formula	case	theory	remark	transition-state energy relative to that on the clean surface, both referenced to the gas phase [eV]
the reaction N2H4* → NH2NH* + H* on Ru(0001) precovered with 1.9 (MeCp) per nm²	1.59 nm² cell	r²SCAN+rVV10//rev-vdW-DF2	the same calculation in rev-vdW-DF2 missed its lab check on clean surfaces' barriers; the clean surface's cell may differ in width	0.41
surface reaction CCO_ads → C2_ads + O_ads on Mo(321) with 18.9 × 10¹⁴ cm⁻² of preadsorbed O	slab area 1.11 × 10⁻¹⁴ cm² per cell	rev-vdW-DF2	this method missed its lab check on clean surfaces' barriers; the layer has a lower arrangement that the search missed; the barrier may be too high, as the path starts above the reactants' lowest state; the surface itself rearranges; counts from the reactant's rearranged layer; the top may be too high, as its layer is in a higher form than the reactant's; may include a further rebuilding of the surface	6.52